* ThCr2Si2-type LaPd2As2, +3% (001) biaxial strain: TPSS density of states within about 0.2 eV of the Fermi level 0.330 states/eV per atom